When AgCrSe2 (R-3m) is calculated with r²SCAN, the EFG tensor eigenvalue Vzz for Ag is -1.55 ×10²¹ V/m², the EFG asymmetry parameter η at the Ag site is 0.00, the EFG tensor eigenvalue Vzz for Cr is 0.63 ×10²¹ V/m², the EFG asymmetry parameter η at the Cr site is 0.00, the Cr quadrupolar coupling constant CQ (absolute value) is 2.30 MHz and the highest Cr NQR frequency is 1.15 MHz.
When MgPt8In2 (Immm) is calculated with r²SCAN, the EFG tensor eigenvalue Vzz for Mg is -0.36 ×10²¹ V/m², the EFG asymmetry parameter η at the Mg site is 0.31, the Mg quadrupolar coupling constant CQ (absolute value) is 1.71 MHz, the highest Mg NQR frequency is 0.504 MHz, the EFG tensor eigenvalue Vzz for In is -9.77 ×10²¹ V/m² and the EFG asymmetry parameter η at the In site is 0.38.